DFT results

DFT-HSE06 gives W on Ga's site in zinc-blende GaAs [F-43m] (charge 0, spin 1/2, about D2d symmetry, nucleus: As with 4 Ga at 2.45 to 2.46 Å, 4.71 Å from the atom with the most spin, mean of 8 alike) (remark: the ground state is unsure; the isotropic part lacks core polarization; in a test radical the isotropic part was over 25% off the all-electron value) an arsenic-75 hyperfine tensor eigenvalue with the smallest absolute value of -0.15 MHz, an intermediate-magnitude principal value of the ⁷⁵As hyperfine tensor of -0.26 MHz and a ⁷⁵As hyperfine principal component Azz (largest in magnitude) of 2.80 MHz.